First-principles data

Crystal, Case, Theory, Remark, E_seg relative to a substitutional site in bulk CoSi2 (negative if bound) [eV]
Ta-for-Co substitution at the Σ11 (113)[1-10] symmetric tilt grain boundary in cubic fluorite-type CoSi2, "substituted for the most compressed Co atom, one solute atom per 0.94 nm² of grain boundary", r²SCAN, not checked against measurements; the solute relaxes over 1 Å off that site, -0.23